Calculated properties

crystal & symmetry & system & theory & remark & result \\
\hline
Ta$_3$Nb$_4$Rh(1 1 0) slab & P4/mmm & 6.9-Å-thick slab & HISS & - & electronic DOS in a window of about ±0.2 eV centered on the Fermi energy 1.023 states/eV per atom \\
RuIr$_3$ & Pm$\bar{3}$m & substitutional copper on the iridium site (CuIr), 1/24 substitution & DFT (r2SCAN) & - & electronic DOS in a window of about ±0.4 eV centered on the Fermi energy 0.850 states/eV per atom \\
CrTe2I & C2/m & sheet, 1 layer & rVV10 & - & hole eff. mass (directional harmonic avg.) 8.748 m_0; maximum atom-resolved spin moment 3.074 Bohr magnetons \\
Mg$_3$Sc$_2$Au$_2$Zn & P$\bar{4}$m2 & neutral zinc-on-gold antisite (ZnAu) (14-fold site), 32-atom host supercell & HSE12s & - & electronic DOS in a window of about ±0.4 eV centered on the Fermi energy 0.387 states/eV per atom \\
CoAuSn4 & P4/mmm & - & DFT (r2SCAN) & - & volume per atom 22.1 A^3/atom \\
FeCo2B & Pnma & (010) surface, 9.8 Å film & hybrid DFT (HSE06) & - & electronic DOS in a window of about ±0.2 eV centered on the Fermi energy 0.189 states/eV per atom; spin polarization near E$_F$ 17.51 %; maximum atom-resolved spin moment 3.105 Bohr magnetons \\
Sc$_3$FeGa$_3$Sn$_2$(10$\bar{1}$0) slab & P$\bar{6}$2m & 12.0-Å-thick slab & DFT (r2SCAN) & - & electronic DOS in a window of about ±0.2 eV centered on the Fermi energy 0.477 states/eV per atom \\
W$_2$SSe$_3$ & Pmm2 & substitutional antimony on the selenium site (SbSe) (site 1 of 3), 1/12 substitution & rVV10 & doubtful & substitutional energy 2.09 eV \\
1T-palladium diselenide & P$\bar{3}$m1 & 2D form, 3L & HSEsol & - & electronic DOS in a window of about ±0.2 eV centered on the Fermi energy 0.262 states/eV per atom \\
Y$_6$In$_2$N(1 1 1) slab & Fm$\bar{3}$m & 16.6-Å-thick slab & r2SCAN+D3(BJ)-ATM & - & γ$_{surf}$ 1.19 J/m2 \\
Ga$_3$NPAs & P3m1 & neutral gallium monovacancy (VGa) (site 4 of 6), 36-atom host supercell & DFT-PBEsol & doubtful & total magnetization of the cell 0.998 Bohr magnetons \\
TiWNiCu & P4mm & substitutional platinum on the copper site (PtCu), 1/8 substitution & DFT (r2SCAN) & - & cell length a 2.673 angstrom; c-axis length 7.601 angstrom; mean dopant-site bond length (CN = 12) 2.720 angstrom; change in average atomic volume 0.785 % \\
La$_4$RuCu$_3$ & Pmm2 & substitutional gold on the copper site (AuCu) (next to 7 La and 2 Ru), 1/12 substitution & DFT (r2SCAN) & - & cell length a 4.033 angstrom; b lattice parameter 4.658 angstrom; c-axis length 10.61 angstrom; mean dopant-site bond length (CN = 9) 3.134 angstrom; change in average atomic volume 0.838 % \\
Y$_4$CNO$_2$ & I4/mmm & - & SOGGA & - & electronic DOS in a window of about ±0.4 eV centered on the Fermi energy 0.205 states/eV per atom \\
CaSn2S4 & Ama2 & neutral S vacancy (2-fold site), 28-atom cell, from the pure elements & r2SCAN+SOC & - & formation energy 0.73 eV \\
MgSiPAs & - & (010) film, about 8 Å thick ({110} on the underlying tetragonal axes), with Sb for the outermost As & mBEEF & - & calculated E$_g$ (direct) 1.139 eV \\